Simulation summary

We ran r²SCAN on monoclinic Sn5Zn2Hg3Cu10S20 (space group C2, #5) and found that its ΔHf is -0.5 eV/atom.

We ran r2SCAN+rVV10 on orthorhombic Bi2RhMnSb (space group Cmmm, #65) and found that its ΔHf is -0.2 eV/atom.